Computed values

According to DFT (PBEsol), V_N in a TiN(111)/a-HfO₂/TiN(111) stack with 5.2 extra O atoms per nm² (N = 8.6×10¹³ cm⁻², inside the electrode at 1.1 Å from interface 1, first shell of 6 Ti) (remark: one site in one model; includes a wider rearrangement of the stack; the oxide holds a little charge at the Fermi level; only its sign was checked against measurements) has a ΔΦ_B,n (> 0 when the effective work function increases) of -0.01 eV.